formula, space group, system, functional, remark, result
LaAg2Pb2, I4/mmm, -, SG4, -, heat of formation -0.2 eV per atom
CaFeOS, P21, at the lattice parameters of CaFeOSe, GAM, -, net spin moment 0.0 μ_B/atom
NbVRu3Si2, R3m, +1% biaxial strain in the (0001) plane, SCAN, -, calculated Eg^dir 0.746 eV
CoH4K2O10S2, P-1, -, PBEsol+DMFT, -, long-time d-shell moment in the paramagnet (maximum over sites) 2.879 μB; max. d-shell μ_inst 2.900 μB
C2In4SSn, P-6m2, -, TPSS, doubtful: it includes the strain energy of another functional's geometry, heat of formation 0.5 eV per atom
Ca2TiO4, P4122, +1.5% uniaxial strain along [001], DD-RSH-CAM, -, calculated Eg^dir 6.545 eV
Ag2Nb, Immm, -, r2SCAN, -, lowest Γ-point phonon frequency excluding acoustic modes (imaginary reported as negative) 85.60 cm^-1
Al2As5BGa2, R3m, -3.6% strain applied along the [0001] axis, mBEEF, -, calculated band gap Eg 0.5 eV